Computed values

* bare Cu(111), ordered monolayer of the phosphonic acid C2H7O3P (R-PO(OH)2 → RPO3H* + ½ H2, R = ethyl), 3.64 molecules per nm², 1 per cell: optB88-vdW on rev-vdW-DF2 geometries (remark: not checked against measurements; noisy by about 0.05 eV) work function of the uncoated surface 5.08 eV
* bare Mo(110), ordered monolayer of the alkyne C6H10 (R-C≡CH → RCC* + ½ H2, R = butyl), 4.77 molecules per nm², 1 per cell: optB88-vdW on rev-vdW-DF2 geometries (remark: not checked against measurements; noisy by about 0.05 eV) work function of the uncoated surface 4.84 eV
* bare Ru(0001) surface, ordered monolayer of the sulfonic acid C12H26O3S (R-SO3H → RSO3* + ½ H2, R = dodecyl), coverage 4.54 molecules nm⁻², 2 per surface cell: optB88-vdW on rev-vdW-DF2 geometries (remark: not checked against measurements; noisy by about 0.05 eV) work function of the uncoated surface 5.32 eV
* bare Ir(111), ordered monolayer of the carboxylic acid C19H38O2 (R-COOH → RCOO* + ½ H2, R = octadecyl), 4.49 molecules per nm², 2 per cell: r2SCAN+rVV10 on rev-vdW-DF2 geometries (remark: not checked against measurements) work function of the uncoated surface 5.64 eV
* bare Ag(111) surface, ordered monolayer of the phosphonic acid C10H6F17O3P (R-PO(OH)2 → RPO3H* + ½ H2, R = 1H,1H,2H,2H-perfluorodecyl), coverage 2.78 molecules nm⁻², 1 per surface cell: optB88-vdW on rev-vdW-DF2 geometries (remark: not checked against measurements; noisy by about 0.05 eV) work function of the uncoated surface 4.79 eV
* bare Ta(110), ordered monolayer of the phosphonic acid C6H7O3P (R-PO(OH)2 → RPO3H* + ½ H2, R = phenyl), 5.21 molecules per nm², 2 per cell: optB88-vdW on rev-vdW-DF2 geometries (remark: not checked against measurements; noisy by about 0.05 eV) work function of the uncoated surface 4.99 eV
* bare Au(111) surface, ordered monolayer of the carboxylic acid C9H18O2 (R-COOH → RCOO* + ½ H2, R = octyl), coverage 3.92 molecules nm⁻², 2 per surface cell: optB88-vdW on rev-vdW-DF2 geometries (remark: not checked against measurements; noisy by about 0.05 eV; without the herringbone reconstruction) work function of the uncoated surface 5.51 eV
* bare W(110) surface, ordered monolayer of the thiol C11H24S (R-SH → RS* + ½ H2, R = undecyl), coverage 4.04 molecules nm⁻², 2 per surface cell: optB88-vdW on rev-vdW-DF2 geometries (remark: not checked against measurements; noisy by about 0.05 eV) work function of the uncoated surface 5.07 eV
* bare TiN(100) surface, ordered monolayer of the phosphonic acid C10H6F17O3P (R-PO(OH)2 → RPO3* + H2, R = 1H,1H,2H,2H-perfluorodecyl), coverage 3.74 molecules nm⁻², 2 per surface cell: optB88-vdW on rev-vdW-DF2 geometries (remark: not checked against measurements; noisy by about 0.05 eV) work function of the uncoated surface 3.19 eV
* bare Co(0001), ordered monolayer of the phosphonic acid C12H27O3P (R-PO(OH)2 → RPO3H* + ½ H2, R = dodecyl), 3.17 molecules per nm², 1 per cell: optB88-vdW on rev-vdW-DF2 geometries (remark: not checked against measurements; noisy by about 0.05 eV) work function of the uncoated surface 5.24 eV